r2SCAN+rVV10 predicts that C10H14N2O6 in C2 has an electron density of states mass of 9.0 m_e, an effective density of conduction states at 300 K of 6.8e+20 per cm³, a distance to the next conduction band of 0.35 eV, a hole mass of 15 m_e, a hole density of states mass of 12 m_e and an effective density of valence states at 300 K of 1e+21 per cm³.